Simulation summary

Within r²SCAN+rVV10, the reaction Zr-O + H2 → Zr-H + H-O of one molecule with one Zr-O bond in amorphous Zr2Al2O7 network (representative Zr–O bond of 2.17 Å, attacked Zr 7-coordinated by O, leaving O bonded to 1 Al and 2 Zr at 97° and 107° to the bond, transition state) (remark: a learned potential made the glass; other bonds change too; the attacked bond doesn't fully break) is found to have a Bader charge of the attacked Zr of 2.61 e, a Bader charge of the leaving O of -1.41 e, a Bader charge of the molecule's attacking H of -0.56 e and a Bader charge of the transferred H of 0.56 e.
Within r²SCAN+rVV10, the reaction Zr-O + CH3OH → Zr-OCH3 + H-O of one molecule with one Zr-O bond in amorphous ZrO2 network (at one 2.02 Å Zr–O bond chosen for a low-energy transition state, attacked Zr bonded to 6 O, leaving O bonded to 3 Zr at 130° and 132° to that bond, before the molecule arrives) (remark: a learned potential made the glass) is found to have a Bader charge of the attacked Zr of 2.64 e and a Bader charge of the leaving O of -1.32 e.
The reaction Zr-O + NH3 → Zr-NH2 + H-O of one molecule with one Zr-O bond in amorphous ZrSiO4 network (one site picked for a low TS, d(Zr–O) = 1.98 Å, CN(attacked Zr) = 6 O, CN(leaving O) = 2 Zr, θ(Zr–O–Zr) = 103°, pre-reactive complex) was studied in r²SCAN+rVV10 (remark: a learned potential made the glass; other bonds change too), where its Bader charge of the attacked Zr equals 2.69 e, its Bader charge of the leaving O equals -1.18 e, its Bader charge of the molecule's N equals -1.31 e and its Bader charge of the transferred H equals 0.48 e.